At the r2SCAN+rVV10 level, SiMe2(NMe2)2 adsorbed on Si0.5Ge0.5(100)-(2×1), with one Cl on each dimer atom (adsorbed without dissociation, 0.82/nm²) (remark: the gap nearly closes, so it's sensitive to the cell and method; one random arrangement of the alloy) shows a net Bader charge of the adsorbate of 0.03 e and a VL shift upon adsorption of -0.10 eV. At the r2SCAN+rVV10 level, In(acac)3 adsorbed on bare bixbyite In2O3(111) (coverage 0.56 per nm², intact) (remark: partly dissociated, with a bond stretched by over 18%) shows a net Bader charge of the adsorbate of -0.04 e and a VL shift upon adsorption of -1.15 eV. At the rev-vdW-DF2 level, N(CH3)2 on Al/Ni-terminated NiAl(110) with 6.4 preadsorbed O atoms/nm² (supercell area of 0.94 nm²) (remark: the search may have missed a lower arrangement of the layer) shows a net Bader charge of the adsorbate of -0.80 e, a change in surface work function after adsorption of -0.69 eV and a harmonic ν_max of the adsorbate of 3057 cm⁻¹. At the rev-vdW-DF2 level, MoI2 bound to the (001) face of β-Mo2N terminated by both molybdenum and nitrogen (remark: the program warned about an electronic state) shows a net Bader charge of the adsorbate of -0.32 e, an adsorbate-induced work function change, one adsorbate per 1.08 nm² of 0.09 eV and a harmonic ν_max of the adsorbate of 242 cm⁻¹. According to r2SCAN+rVV10, phenol adsorbed on Ru(0001), with a full layer of H in fcc hollows (coverage 0.99 per nm², intact) has a net Bader charge of the adsorbate of 0.04 e and a Φ(with adsorbate) − Φ(without adsorbate) of -0.27 eV. At the r2SCAN+rVV10 level, pyrrole adsorbed on bare Ir(111) (coverage 0.98 per nm², intact) shows a net Bader charge of the adsorbate of -0.01 e and a Φ(with adsorbate) − Φ(without adsorbate) of -1.59 eV. According to r2SCAN+rVV10, MgCp2 adsorbed on fluorinated wurtzite ZnO(10-10), with 11.9 F per nm² (adsorbed without dissociation, 0.75/nm²) (remark: partly dissociated, with a bond stretched by over 18%; the gap nearly closes, so it's sensitive to the cell and method; the surface is metastable, as it has a lower form; a bond of the surface opens) has a net Bader charge of the adsorbate of 0.39 e and a VL shift upon adsorption of -0.65 eV. According to rev-vdW-DF2, adsorbed NH3 on Mo(110) with preadsorbed Cl at 5.3 atoms/nm² (supercell area of 1.12 nm²) has a net Bader charge of the adsorbate of 0.09 e, a change in surface work function after adsorption of -0.47 eV and a harmonic ν_max of the adsorbate of 3435 cm⁻¹.